Computed values

compound & symmetry & theory & calculated band gap [eV] \\
\hline
NbZrN2 & P3m1 & DFT-PBEsol & 0.00 \\